Simulation summary

Q: What does r²SCAN give for the (211) surface of cubic YOF (F-43m)?
A: The surface energy is 1.2 J/m2.

Q: What does VASP (PBEsol, Makov-Payne) give for threefold F in ZrO2 at Δμ(O) = −1.6 eV?
A: The optical depth of the first electron is 0.000 eV and the binding energy is 0.000 eV.

Q: What does r2SCAN+rVV10 give for the (001) surface of Hf2Bi (P4/nmm)?
A: The surface energy is 0.4 J/m2.

Q: What does r²SCAN give for K2SrBr4 (I-42d, tetragonal)?
A: The net magnetic moment is 0.0 μB/atom.

Task: estimate the RPBE result for the (0001) facet of TbRhP (P-6m2, hexagonal).
Answer: adsorption energy of C by RPBE 2.73 eV

Task: estimate the DFT code (PBE) result for Os3Ge/Os(0001) at −2% strain, 100 °C.
Answer: d-band centre -1.82 eV, lowest exchange energy with the second layer 1.88 eV, CO adsorption energy -1.81 eV and CO coverage 0.50 ML

Q: What does our DFT code (r2SCAN) give for the cation-first Al3InP3As/Si2Ge5Sn interface with Si2Ge5Sn under −1.6% strain (remark: positive if it keeps its carrier in the second material)?
A: The valence band offset is 1.39 eV.

Q: What does r2SCAN (on a learned potential's structures, which DFT didn't relax again where its forces were small, with any size correction from that potential's own relaxations) give for Ca3PBr3 (Pm-3m) (ion: Ca, by: vacancy, directions: 3)?
A: The migration barrier for Ca by vacancies in all three directions is 1.12 eV.